{"formula": "cubic ordered In0.25Al0.75As", "sg": "P-43m", "case": "Mo interstitial (Mo(i)), an ordered alloy", "xc": "r2SCAN", "distance from the Mo atom to its nearest neighbour, Al (charge +3) [Å]": 2.70, "distance from the Mo atom to its nearest neighbour, Al (charge +2) [Å]": 2.59, "distance from the Mo atom to its nearest neighbour, Al (charge +1) [Å]": 2.57, "distance from the Mo atom to its nearest neighbour, Al (charge 0) [Å]": 2.55}